With r2SCAN+rVV10, we obtain for tricarbonyl(cycloheptatriene)molybdenum adsorbed on a full inhibitor layer of aniline (bound by aniline → C6H6N* + ½ H2; 2.0 per nm²), less one molecule per cell, on pristine W(110) (1.48 nm² cell) (remark: the adsorbed molecule has taken so much charge that it has all but reacted) a minimum interatomic distance between C of the adsorbed molecule and W of the substrate surface of 2.14 Å, a minimum interatomic distance between Mo of the adsorbed molecule and W of the substrate surface of 2.74 Å, a vertical distance of the precursor's Mo above the undisturbed layer's highest heavy atom of -0.2 Å and a Q$_{Bader}$(adsorbate) of -3.13 e.